Simulation summary

compound & space group & functional & result \\
\hline
Sc$_{4}$Pd$_{3}$Ag & #123 & r2SCAN meta-GGA & mean Bader basin volume (Sc) 11.2 Å³; mean Bader basin volume (Pd) 25.8 Å³; mean Bader basin volume (Ag) 24.8 Å³ \\
SrAl(PO$_{4}$)$_{2}$ & #164 & r2SCAN meta-GGA & mean Bader basin volume (Sr) 16.8 Å³; mean Bader basin volume (Al) 3.1 Å³; mean Bader basin volume (P) 2.7 Å³; mean Bader basin volume (O) 15.4 Å³ \\
LiTl$_{4}$F$_{5}$ & #87 & r2SCAN meta-GGA & mean Bader basin volume (Li) 2.9 Å³; mean Bader basin volume (Tl) 27.9 Å³; mean Bader basin volume (F) 13.5 Å³ \\
PtIn6Si2O9 & Fm-3m & r2SCAN meta-GGA & mean Bader basin volume (Pt) 26.0 Å³; mean Bader basin volume (In) 15.8 Å³; mean Bader basin volume (Si) 2.8 Å³; mean Bader basin volume (O) 13.4 Å³ \\
Ca$_{2}$Rh$_{5}$GaB$_{2}$ & #127 & r2SCAN meta-GGA & mean Bader basin volume (Ca) 11.1 Å³; mean Bader basin volume (Rh) 17.4 Å³; mean Bader basin volume (Ga) 13.3 Å³; mean Bader basin volume (B) 7.7 Å³ \\
Ni$_{2}$CuIn & #139 & r2SCAN meta-GGA & mean Bader basin volume (Ni) 12.4 Å³; mean Bader basin volume (Cu) 12.0 Å³; mean Bader basin volume (In) 14.7 Å³ \\
Sc5As2P2 & Cmce & r2SCAN meta-GGA & mean Bader basin volume (Sc) 11.5 Å³; mean Bader basin volume (As) 30.7 Å³; mean Bader basin volume (P) 25.6 Å³ \\
Ho-124 (Cu$_{4}$HoBa$_{2}$O$_{8}$) & - & r2SCAN meta-GGA & mean Bader basin volume (Ba) 22.1 Å³; mean Bader basin volume (Ho) 12.4 Å³; mean Bader basin volume (Cu) 11.1 Å³; mean Bader basin volume (O) 12.4 Å³ \\
NbFeSi & #63 & r2SCAN meta-GGA & mean Bader basin volume (Nb) 14.4 Å³; mean Bader basin volume (Fe) 12.2 Å³; mean Bader basin volume (Si) 15.2 Å³ \\
Ag6ZnGa & P-1 & r2SCAN meta-GGA & mean Bader basin volume (Ag) 18.3 Å³; mean Bader basin volume (Zn) 14.9 Å³; mean Bader basin volume (Ga) 16.4 Å³ \\
ThPa2O7 & R-3m & r2SCAN meta-GGA & mean Bader basin volume (Th) 16.8 Å³; mean Bader basin volume (Pa) 15.3 Å³; mean Bader basin volume (O) 13.1 Å³ \\
CaSc$_{4}$Ir$_{5}$ & #123 & r2SCAN meta-GGA & mean Bader basin volume (Ca) 12.0 Å³; mean Bader basin volume (Sc) 9.4 Å³; mean Bader basin volume (Ir) 24.3 Å³ \\